First-principles data

r2SCAN meta-GGA run on orthorhombic CsNO3 (caesium nitrate) (space group Pmmn, orthorhombic) finished: r2SCAN electronic dielectric constant = 2.48
r2SCAN meta-GGA run on orthorhombic Si3P2 (space group Imma, orthorhombic) finished: r2SCAN electronic dielectric constant = 8.29